First-principles data

rhombohedral InGa$_3$PAs$_3$ (space group R3m), uniaxial strain ∥ [1$\bar{1}$00]: +1% by r2SCANh => mean atomic volume 23.5 A^3/atom
monoclinic Sc$_4$HfTiIr$_6$ (space group C2/m) by LDA => near-Fermi-level density of states (DOS, window half-width ≈ 0.4 eV) 0.520 states/eV per atom